First-principles data

## SrBe$_2$P$_2$ [I4/mmm], neutral P antisite on the Be site, 25-atom cell, from the pure elements
WC results
remark: doubtful: it includes the strain energy of another functional's geometry
formation energy E$_f$: 3.19 eV

## Nb$_4$Pt$_5$Sn$_5$ [I$\bar{4}$], neutral missing Pt atom (8-fold site), 28-atom cell, from the pure elements
r²SCAN+D3(BJ) results
remark: doubtful: it includes the strain energy of another functional's geometry
formation energy E$_f$: 4.45 eV

## PdCu$_4$ [C2/m], neutral missing Pd atom, 30-atom cell, Pd-rich
DFT-PBEsol results
formation energy E$_f$: 1.61 eV

## Zn$_2$Cr$_3$GaSe$_8$ [R$\bar{3}$m], neutral missing Se atom (next to 3 Cr and 1 Zn), 28-atom cell, from the pure elements
r²SCAN+rVV10 results
remark: not the ground state; doubtful: it includes the strain energy of another functional's geometry
formation energy E$_f$: 3.27 eV

## SrB$_2$MnO$_6$ [R$\bar{3}$], neutral missing O atom, 40-atom cell, from the pure elements
DFT-PBEsol results
formation energy E$_f$: 3.23 eV

## TaSSe, neutral missing S atom in a sheet, 36-atom cell, from the pure elements
optB88-vdW results
remark: doubtful: it includes the strain energy of another functional's geometry
formation energy E$_f$: 2.51 eV

## CoAlSi [F$\bar{4}$3m], neutral Co antisite on the Al site, 24-atom cell, from the pure elements
DFT-HSE06 results
remark: doubtful: it includes the strain energy of another functional's geometry
formation energy E$_f$: 1.36 eV

## HfTi4Te10 [P-3m1], neutral Ti vacancy (site 1 of 2), 45-atom cell, from the pure elements
r²SCAN+D3(BJ)-ATM results
remark: doubtful: it includes the strain energy of another functional's geometry
formation energy E$_f$: 4.29 eV